{"compound": "PbAl2ZrO6", "space_group": "R32", "method": "HSE06@PBE", "theoretical Eg [eV]": 3.67}
{"compound": "3R-WS2", "space_group": "#160", "experiment": "optical gap = 2.07 eV (3R)", "method": "GW (G0W0 from PBEsol)", "theoretical Eg [eV]": 1.29}
{"compound": "Cd2In2O5", "space_group": "P-3m1", "system": "at 4 GPa", "method": "PBE0@PBE", "theoretical Eg [eV]": 2.25}
{"compound": "PtSi2C2Sn", "space_group": "#44", "system": "+1% uniaxial strain along [100]", "method": "r²SCAN+SOC", "theoretical Eg [eV]": 0.00}
{"compound": "Sn2Si3CGe4", "space_group": "#160", "method": "PET-MAD-S 1.6 (machine-learned potential)", "elastic stiffness constant C44 [GPa]": 32.07, "Voigt-Reuss-Hill Poisson ratio ν_VRH": 0.308, "Vickers hardness HV from an empirical formula [GPa]": 4.724, "polycrystalline longitudinal elastic wave velocity vl [km s⁻¹]": 4.863, "vt (polycrystal) [km s⁻¹]": 2.563, "θD from elastic constants [K]": 305.6}
{"compound": "B2 TiRu", "space_group": "Pm-3m", "experiment": "a = 3.067 Å (B2)", "method": "DFT-PBE", "unit-cell parameter a [Å]": 3.080, "volumetric mass density [g cm⁻³]": 8.467, "average nearest-neighbor distance [Å]": 2.667, "smallest first-neighbour distance of titanium [Å]": 2.667, "longest center-to-vertex distance in the Ti coordination polyhedron [Å]": 2.667}
{"compound": "B2AsSb", "space_group": "#115", "system": "+2% biaxial strain in the (001) plane", "method": "DFT-PBE", "strain energy [meV atom⁻¹]": 8.804, "half-trace of the in-plane stress tensor (compression negative) [GPa]": 4.467}
{"compound": "HfZr2Ga", "space_group": "#225", "method": "DFT-PBE", "frequency of the lowest Γ-point optical mode (negative values denote imaginary frequencies) [1/cm]": 109.2}
{"compound": "InGaAlSb3", "space_group": "P3m1", "system": "+0.75% uniaxial strain along [1-100]", "method": "DFT-PBEsol", "theoretical Eg [eV]": 0.00}
{"compound": "rock salt ZnO", "space_group": "#225", "experiment": "a = 4.28 Å (rock-salt (NaCl), metastable, retained after pressure release, energy-dispersive X-ray diffraction), density = 6.91 g/cm³ (rock salt)", "method": "DFT-PBEsol", "unit-cell parameter a [Å]": 4.274, "volumetric mass density [g cm⁻³]": 6.923, "average nearest-neighbor distance [Å]": 2.137, "smallest first-neighbour distance of oxygen [Å]": 2.137, "longest center-to-vertex distance in the O coordination polyhedron [Å]": 2.137}
{"compound": "Sr2PbZrO6", "space_group": "#225", "method": "SCAN", "frequency of the lowest Γ-point optical mode (negative values denote imaginary frequencies) [1/cm]": -188.1}
{"compound": "Ta6GeSi", "space_group": "#200", "method": "r²SCAN+rVV10", "remark": "doubtful: it includes the strain energy of another functional's geometry", "E_form [eV per atom]": -0.25}
{"compound": "SnSi2C3", "space_group": "#156", "method": "PET-OMAD-S (machine-learned potential)", "remark": "without LO-TO splitting", "top zone-centre optical mode [1/cm]": 898}
{"compound": "HfZrO4", "space_group": "#123", "method": "GW (G0W0 from PBE)", "theoretical direct band gap [eV]": 4.882}
{"compound": "Ga3Al3AsP5", "space_group": "#1", "method": "GFN1-xTB (tight binding)", "Hill shear modulus [GPa]": 35.77, "Hill Young's modulus EH [GPa]": 90.34, "Voigt-Reuss-Hill Poisson ratio ν_VRH": 0.263, "Vickers hardness HV from an empirical formula [GPa]": 5.402, "polycrystalline longitudinal elastic wave velocity vl [km s⁻¹]": 5.829, "vt (polycrystal) [km s⁻¹]": 3.307}
{"compound": "Li6InAuS4", "space_group": "#148", "method": "PET-OMAD-S (machine-learned potential)", "Hill shear modulus [GPa]": 5.60, "Hill Young's modulus EH [GPa]": 15.75, "elastic stiffness constant C11 [GPa]": 37.40, "elastic stiffness constant C12 [GPa]": 25.99, "elastic stiffness constant C13 [GPa]": 16.21, "elastic stiffness constant C33 [GPa]": 65.92}
{"compound": "anatase TiO2", "system": "-1% biaxial strain in the (110) plane", "experiment": "unstrained TiO2 (anatase, I41/amd): electron mass = 1 m_e (smallest effective mass, slightly oxygen-deficient)", "method": "r²SCAN+rVV10", "me* [mₑ]": 0.60}
{"compound": "Au", "space_group": "#225", "experiment": "bulk modulus = 165 GPa (typical value)", "method": "PW91", "bulk modulus B [GPa]": 139}
{"compound": "Zr2Ni2ZnGe", "space_group": "#38", "system": "-2% uniaxial strain along [010]", "method": "DFT-PBE", "unit-cell parameter a [Å]": 8.251, "lattice constant b [Å]": 5.026, "unit-cell edge length c [Å]": 8.854, "volumetric mass density [g cm⁻³]": 7.921, "average nearest-neighbor distance [Å]": 2.596, "smallest first-neighbour distance of zirconium [Å]": 2.839}
{"compound": "Ga3AlP3As", "space_group": "Cm", "system": "+1.5% biaxial strain in the (010) plane", "method": "HSE06@PBE", "theoretical direct band gap [eV]": 2.169}
{"compound": "LaCeBr6", "space_group": "#174", "system": "-1.5% uniaxial strain along [0001]", "method": "DFT-PBE", "total magnetic moment per atom [μB per atom]": 0.12}
{"compound": "SnSiO4", "space_group": "#46", "method": "DFT (LDA)", "me* [mₑ]": 0.73}
{"compound": "LaScO3", "space_group": "#156", "experiment": "LaScO3 (Pnma): static permittivity = 30 (298 K)", "method": "DFT-PBE", "static k value": 25.7}
{"compound": "NbVW2", "space_group": "#10", "method": "SevenNet-l3i5 (machine-learned potential)", "frequency of the lowest Γ-point optical mode (negative values denote imaginary frequencies) [1/cm]": 94.27}